Simulation summary

Compound  Space group  Case  Functional  Remark  Surface energy σ [J/m2]
MnFePtGa  F-43m  (110)-oriented surface, 6.3-Å-thick slab  PBEsol  doubtful: it includes the strain energy of another functional's geometry  2.09
Ag3Cd  P63/mmc  (0001)-oriented surface, 4.8-Å-thick slab  PBEsol  -  0.86
PtNiGeSi  P21/m  (010)-oriented surface, 5.4-Å-thick slab  PBE  -  1.36
Hf2TiC3  I4/mmm  (110)-oriented surface, 9.1-Å-thick slab  r²SCAN  -  1.78
ScVB2  P21/m  (010)-oriented surface, 4.6-Å-thick slab  PBE  doubtful: it includes the strain energy of another functional's geometry  2.55
Mg3P2  P-3m1  (11-20) surface, 10.3 Å film  PBEsol  -  0.96
TaMoGe2Si2  C2/m  (100)-oriented surface, 16.3-Å-thick slab  PBE  doubtful: it includes the strain energy of another functional's geometry  1.70
AgNiSn2  P-3m1  (10-10)-oriented surface, 7.2-Å-thick slab  WC  doubtful: it includes the strain energy of another functional's geometry  0.96